MgCd3Se4 (P-43m) by a photodiode's simulation (drift-diffusion, with HSE06's gap and carriers and r2SCAN+rVV10's spectrum) => bandwidth-efficiency product 0.00 GHz, quantum efficiency under 850 nm illumination 0.00 %
K2Hf2S5 (C2/c) by a photodiode's simulation (drift-diffusion, with HSE06's gap and carriers and r2SCAN+rVV10's spectrum) => bandwidth-efficiency product 0.00 GHz, quantum efficiency under 850 nm illumination 0.00 %
barium tritelluride (BaTe₃) (P4̄2₁m) by a photodiode's simulation (drift-diffusion, with HSE06's gap and carriers and r2SCAN+rVV10's spectrum) => bandwidth-efficiency product 0.00 GHz, quantum efficiency under 980 nm illumination 0.00 %
In₂ZnTeS₃ (P2/m) by a photodiode's simulation (drift-diffusion, with HSE06's gap and carriers and r2SCAN+rVV10's spectrum) => bandwidth-efficiency product 0.00 GHz, quantum efficiency under 980 nm illumination 0.00 %
MoPb₃O₆ (C2/c) by a photodiode's simulation (drift-diffusion, with HSE06's gap and AMSET on r2SCAN's bands) => bandwidth-efficiency product 0.00 GHz
chalcopyrite-type CuPN₂ by a photodiode's simulation (drift-diffusion, with HSE06's gap and carriers and r2SCAN's spectrum) => bandwidth-efficiency product 0.00 GHz, quantum efficiency under 980 nm illumination 0.00 %
CdMg₂S₃ (Fdd2) by a photodiode's simulation (drift-diffusion, with HSE06's gap and AMSET on r2SCAN's bands) => bandwidth-efficiency product 0.00 GHz, quantum efficiency under 470 nm illumination 0.00 %